Calculated properties

Formula  Symmetry  Case  Method  Result  measured
MgCdZnO3  Cm, No. 8  (010) slab, 6.6 Å film  HSE06@PBE  theoretical direct band gap 3.104 eV  -
GeSc2Te4  I-4m2, No. 119  -  LDA  a-axis lattice constant 5.755 Å; c-axis length 11.40 Å; ρ_calc 5.918 g/cm^3; mean nearest-neighbour distance 2.852 Å; average distance between Te and its 4 nearest neighbours 2.871 Å  -
GeSiO4  P2_1/c, No. 14  (001) slab, 7.1 Å film  PBE  surface energy γ 1.34 J m⁻²  -
4H-Cu  -  (10-10) slab, 8.9 Å film  PBE  surface energy γ 1.35 J m⁻²  Cu (Fm-3m): mean surface energy = 1.67 J/m² (near melting point)